{"compound": "PtRh2Ru", "space_group": "P4mm", "method": "PBEsol", "Debye temperature from elastic constants [K]": 463.7}
{"compound": "Fe3CaO4", "space_group": "Pm-3m", "method": "PET-OMat-S (machine-learned potential)", "Debye temperature from elastic constants [K]": 402.1}
{"compound": "Os2FeZrB2", "space_group": "Cmmm", "method": "MACE-MPA-0 (machine-learned potential)", "Debye temperature from elastic constants [K]": 439.1}
{"compound": "ZnNiRhV", "space_group": "P4mm", "method": "PBEsol", "Debye temperature from elastic constants [K]": 416.9}
{"compound": "GaNi2La", "space_group": "R-3m", "method": "PBEsol", "Debye temperature from elastic constants [K]": 272.2}
{"compound": "Ga4InAs2Sb3", "space_group": "R3m", "method": "PBEsol", "Debye temperature from elastic constants [K]": 260.1}
{"compound": "InAl2Fe3Co6", "space_group": "Immm", "method": "MACE-MPA-0 (machine-learned potential)", "Debye temperature from elastic constants [K]": 486.8}
{"compound": "Sn2Hg3RbCsS8", "space_group": "P1", "method": "r2SCAN", "Debye temperature from elastic constants [K]": 124.7}
{"compound": "Ni2CuTi5", "space_group": "I4/mmm", "method": "HSE06", "Debye temperature from elastic constants [K]": 282.7}
{"compound": "LuScGe2", "space_group": "Pm", "method": "PET-OMat-S (machine-learned potential)", "Debye temperature from elastic constants [K]": 324.7}
{"compound": "Al6As5Se", "space_group": "C2/m", "method": "MACE-MPA-0 (machine-learned potential)", "Debye temperature from elastic constants [K]": 386.1}
{"compound": "GaInRh3S2", "space_group": "R-3m", "method": "PBEsol", "Debye temperature from elastic constants [K]": 342.2}